When KLuHgF6 (P-6, No. 174) is calculated with PBEsol, harmonic, the lowest zone-centre optic phonon wavenumber calculated with PBEsol (negative when imaginary) is 64 1/cm, the highest Γ-point phonon frequency without LO-TO splitting (PBEsol) is 445 1/cm, the PBEsol frequency of the softest cell-doubling mode (negative values denote imaginary modes) is 40 1/cm, the largest imaginary phonon frequency from PBEsol (shown as negative, 0 if none) is 0 1/cm, the PBEsol highest phonon frequency ω_max is 452 1/cm and the PBEsol mean phonon frequency ⟨ω⟩ is 218 1/cm. We ran r2SCAN+rVV10 on Ba3Nb2O8 (Cm) and found that its mass per unit volume is 5.42 g/cm^3 and its cohesion energy is 6.51 eV per atom. When bismuth oxysulfide (Bi2O2S) (R-3, No. 148) is calculated with HSE06, the theoretical minimum vertical gap between the valence and conduction bands is 2.69 eV. We ran HSE06 on ordered ReTe0.5Se1.5 (P-1, No. 2) and found that its theoretical minimum vertical gap between the valence and conduction bands is 1.60 eV. When Rb2NaCrF5 (P4/mmm, No. 123) is calculated with r2SCAN+U, the net magnetic moment μ is 0.00 μB/atom. When CsPt (P63/mmc, No. 194) is calculated with r2SCAN+rVV10, the volume is 35.6 Å3/atom. When Cu3Fe3Ge2S10 (P1, No. 1) is calculated with r2SCAN, the E_form is -0.42 eV per atom. When Gd2Ni3B3C2 (P4/nmm, No. 129) is calculated with r2SCAN, the modulus of rigidity (G) is 83 GPa and the Young's modulus E is 215 GPa. When RbP3O8 (P1, No. 1) is calculated with r2SCAN, the electronic dielectric permittivity εel (r2SCAN meta-GGA) is 1.98. We ran HSE06 on Na3AlH6 (Fm-3m) and found that its net magnetic moment μ is 0.00 μB/atom. We ran r2SCAN on Pt4SbSe3 (P-42m, No. 111) and found that its net magnetic moment μ is 0.00 μB/atom. We ran PBE on potassium copper fluoride (KCuF3) (P4/mbm, No. 127) and found that its E_form is -2.09 eV per atom. When BaSiO2(OH)2 (Fdd2, No. 43) is calculated with r2SCAN, the net magnetic moment μ is 0.00 μB/atom. We ran r2SCAN on Pd3Se2S4 (P21/c, No. 14) and found that its E_form is -0.33 eV per atom. We ran HSE06 on Cd3Hf2O7 (Cmc21, No. 36) and found that its volume is 12.9 Å3/atom. We ran r2SCAN on potassium hexafluoroniobate (KNbF6) (P42/mcm, No. 132) and found that its net magnetic moment μ is 0.00 μB/atom.